{"formula": "one C dopant at a first-layer W lattice site of the W(110) slab", "case": "C moves off-site on relaxation", "xc": "RPBE on rescaled rev-vdW-DF2 geometries", "remark": "the same calculation in rev-vdW-DF2 missed its lab check on pure metals", "substitutional defect formation energy (μ_C from gaseous CH4 minus 2 H2, μ_W from bulk solid W) [eV]": 2.81, "segregation energy E_seg with respect to the same type of site at a depth of 4.4 Å (negative if this site is favoured) [eV]": -1.68}